Calculated properties

[DFT-HSE06] Ti₃RuZn₄ (space group P4/mmm, #123): formation energy = -0.28 eV per atom
[DFT-r2SCAN] Nb5As2P3 (space group P-6m2): formation energy = -0.98 eV per atom
[DFT (LDA)] HfNb₃N₄ (space group Pmmm, #47): formation energy = -1.62 eV per atom
[rVV10] ordered In₀.₇₅Ga₀.₂₅BiS (space group P1, #1): formation energy = -0.37 eV per atom
[r2SCAN+rVV10] Hf₂Mn (space group I4/mmm, #139): formation energy = 0.04 eV per atom
[DFT (LDA)] ordered Mo₀.₅W₀.₅SeTe (space group P3m1, #156) (remark: doubtful: it includes the strain energy of another functional's geometry): formation energy = -0.37 eV per atom
[DFT-HSE06] ScHf₃C₂S₂ (space group P3m1, #156): formation energy = -1.49 eV per atom
[r2SCAN+SOC] RaBaSe₂ (space group R-3m, #166): formation energy = -2.32 eV per atom
[DFT-r2SCAN] BaSiClF₅ (space group I4mm, #107): formation energy = -3.43 eV per atom
[DFT-r2SCAN] CaRuPb₂O₆ (space group R-3, #148): formation energy = -1.60 eV per atom
[DFT-PBEsol] ScIr₂In (space group Fm-3m, #225): formation energy = -0.63 eV per atom
[GAM] ZnBr3 (space group C2): formation energy = -0.76 eV per atom
[PET-OMAD-S (machine-learned potential)] ordered Ba₀.₅Sr₀.₅InN (space group Imma, #74): formation energy = -0.45 eV per atom
[DFT-PBEsol] TiRhCu₂ (space group P4/nmm, #129): formation energy = -0.32 eV per atom
[DFT (LDA)] AgB (space group P-3m1) (remark: doubtful: it includes the strain energy of another functional's geometry): formation energy = 0.49 eV per atom
[MS-PBEl] ScZrP (space group P4/nmm, #129): formation energy = -1.03 eV per atom